Ba$_2$SrTiSn$_2$O$_9$ (P$\bar{3}$m1, No. 164) by r2SCAN+D3(BJ)-ATM => static dielectric constant κ 33.9
SbGaS$_3$ (R3c, No. 161) by HSE06 hybrid DFT => effective mass of electrons 2.20 mₑ
Mg$_3$Pt$_6$CoNi$_2$ (C2/m, No. 12) by GGA-PBEsol => lowest zone-centre optic mode frequency (negative when imaginary) 68.34 cm-1
Pd2InAl2 (C2/m) by PET-OMat-S (machine-learned potential) => maximum zone-centre phonon frequency ω$_{max}$ of the modelled cell 315.2 cm-1
MAX-phase Zr$_2$InN, +1.5% uniaxial strain along [0001], other dimensions held by GGA-PBEsol => electronic density of states near the Fermi level (within about 0.2 eV) 0.402 states/eV per atom, E(ε) − E(0) 2.684 meV per atom, uniaxial normal stress (compression negative) 3.373 GPa
BaCo$_2$O$_6$ (P$\bar{3}$1m, No. 162) by DFT-LDA => magnetization M 0.00 Bohr magnetons per atom
TiSi2C3 (P3m1) by PET-OMAD-S (machine-learned potential) => lowest zone-centre optic mode frequency (negative when imaginary) 124.5 cm-1, lattice thermal conductivity at 300 K, averaged over x, y and z 122.2 W/(m K), in-plane (⊥ c) lattice thermal conductivity at 300 K 151.2 W/(m K), phonon thermal conductivity along the c-axis at 300 K 64.33 W/(m K), average lattice thermal conductivity of the isotopically pure crystal at 300 K 137.9 W/(m K)
TaV3Ge2C2 (P3m1) by HSE06 hybrid DFT (remark: without LO-TO splitting) => ω$_{max}$(Γ) 682 cm-1
YBrCl$_2$ (P1, No. 1) by rVV10 => formation energy -2.40 eV atom⁻¹
PbReF6 (R-3) by HSE06 hybrid DFT => lowest zone-centre optic mode frequency (negative when imaginary) 44.56 cm-1
PbAtI (Cm, No. 8) by rev-vdW-DF2 (remark: doubtful: it includes the strain energy of another functional's geometry) => formation energy -0.82 eV atom⁻¹
CsRb$_2$InBr$_3$Cl (Pm, No. 6) by r2SCAN+rVV10 => energy relative to the composition-weighted average of CsRb$_2$InBr$_4$ and CsRb$_2$InCl$_4$ in their P2/m forms 5.054 meV per atom
InGaSSe$_2$ (Cc, No. 9) by DSH => computed smallest direct gap 3.160 eV
Mo$_4$CuPt$_3$ (Amm2, No. 38) by HSE06 hybrid DFT => computed energy band gap 0.00 eV
LaLuAg2O2 (Imma) by r2SCAN meta-GGA => electronic density of states near the Fermi level (within about 0.4 eV) 0.234 states/eV per atom, maximum zone-centre phonon frequency ω$_{max}$ of the modelled cell 585.8 cm-1
TaMoCo$_6$ (P4/mmm, No. 123) by r2SCAN meta-GGA => formation energy 0.05 eV atom⁻¹
Li$_2$BeSnS$_4$ (I$\bar{4}$, No. 82) by MACE-MPA-0 (machine-learned potential) => lowest zone-centre optic mode frequency (negative when imaginary) 123.8 cm-1
HgMn$_3$STe$_3$ (Amm2, No. 38), on the lattice of HgZn3STe3 by vdW-DF2 => electronic density of states near the Fermi level (within about 0.2 eV) 0.463 states/eV per atom, near-E$_F$ spin polarization -29.10 %, max. atomic spin moment m$_s$ 4.189 μ_B
Ga3AlN3As (P3m1) by MACE-MPA-0 (machine-learned potential) (remark: without LO-TO splitting) => ω$_{max}$(Γ) 611 cm-1
ordered Ga$_{0.4}$Al$_{0.6}$N (Imm2, No. 44), at 5 GPa by GGA-PBEsol => lowest zone-centre optic mode frequency (negative when imaginary) 130.8 cm-1, lattice thermal conductivity at 300 K, averaged over x, y and z 108.4 W/(m K), average lattice thermal conductivity of the isotopically pure crystal at 300 K 114.5 W/(m K)
LaYV$_2$O$_8$ (I$\bar{4}$m2, No. 119) by SevenNet-0+D3(BJ) (machine-learned potential) => VRH shear modulus G 36.01 GPa, modulus of elasticity (Hill average) 98.16 GPa, maximum zone-centre phonon frequency ω$_{max}$ of the modelled cell 871.4 cm-1, energy relative to the composition-weighted average of LaVO$_4$ and YVO$_4$ in their I41/amd forms 13.25 meV per atom, Poisson's ratio from the Hill-averaged bulk and shear moduli 0.363, v$_L$ (polycrystal) 6.181 km s⁻¹
CaPtP (P63/mmc) by r2SCAN meta-GGA => C33 115.6 GPa, C44 34.73 GPa, Poisson's ratio from the Hill-averaged bulk and shear moduli 0.329, v$_L$ (polycrystal) 4.570 km s⁻¹, transverse sound velocity v$_t$ of the polycrystalline aggregate 2.308 km s⁻¹, elastic Debye temperature θ$_D$ 283.8 K
AlB2-type TaB2 (P6/mmm), +2.4% biaxial strain in the (10-10) plane, other dimensions held by r2SCAN meta-GGA => mean nearest-neighbour distance 2.007 angstrom, shortest Ta–neighbor distance in the first coordination shell 2.461 angstrom, maximum first-shell Ta–neighbour separation r$_{max}$ 2.483 angstrom
VZn$_2$Al (P4/mmm, No. 123), on the lattice of NbZn2Al by r2SCAN meta-GGA => electronic density of states near the Fermi level (within about 0.2 eV) 0.330 states/eV per atom, average v$_F$ 4.535 10⁵ m/s
ordered BaPdTe$_{0.5}$Se$_{0.5}$ (C2/m, No. 12) by PBE0 => volume 27.4 Å³ per atom
PtGeS$_2$Se (C2/m, No. 12) by rVV10 => cell length a 14.69 angstrom, cell length b 3.593 angstrom, cell length c 9.393 angstrom, density 5.842 g/cm^3, mean nearest-neighbour distance 2.339 angstrom, conventional unit cell angle β 109.6 deg
CoCu$_2$Al (Pmmm, No. 47) by GGA-PBEsol (remark: without LO-TO splitting) => ω$_{max}$(Γ) 327 cm-1
InGaAlSb$_3$ (C222$_1$, No. 20) by GGA-PBEsol => incompressibility 49 GPa
Ti$_5$WAu$_2$ (P$\bar{4}$m2, No. 115) by PET-OMat-S (machine-learned potential) => incompressibility 156 GPa
BeZnSeTe (R3m, No. 160) by DFT-LDA => computed smallest direct gap 1.278 eV
In$_4$Al$_2$AsSb$_5$ (P3m1, No. 156), -2% biaxial strain in the (0001) plane by GGA-PBEsol => volume 30.8 Å³ per atom
Ta$_3$Ni (Pm$\bar{3}$n, No. 223), on the lattice of V3Ni by PBEsol+DMFT => largest lasting magnetic moment of any d shell in the paramagnetic regime 0.048 μ_B, largest unscreened (instantaneous) d-shell local moment 1.071 μ_B, QP mass enhancement 1.041